DFT results

PBEsol predicts that a (100) thin film of K2CaBr4 (about 12 Å thick (on the ordered crystal's own axes), with Cl for the outermost Br) has an IP of 5.95 eV.